Compound	Case	Theory	Remark	Result
monoclinic hafnium oxide	silver substitutional on hafnium, charge 0, spin 1/2, about C1 symmetry, nucleus: O with 3 Hf at 2.06 to 2.16 Å and 1 O at 2.36 Å, 2.36 Å from the atom with the most spin	r2SCAN on HSE06 geometries	in a test radical the isotropic part was over 25% off the all-electron value	¹⁷O isotropic hyperfine coupling constant -43.4 MHz; electron–nuclear dipolar coupling constant T for ¹⁷O (A∥ = A_iso + 2T) -33.5 MHz
sapphire (alumina)	zinc substitutional on aluminum neighboring an yttrium substitutional on aluminum, charge +1, spin 1, about C1 symmetry, nucleus: O with 4 Al at 1.86 to 2.00 Å, 4.7 Å from the atom with the most spin	DD-PBE0 on HSE06 geometries	-	¹⁷O isotropic hyperfine coupling constant -5.79 MHz; electron–nuclear dipolar coupling constant T for ¹⁷O (A∥ = A_iso + 2T) -5.50 MHz; e²qQ/h for ¹⁷O 1.66 MHz; Voronoi atomic spin population ρ 0.059 electrons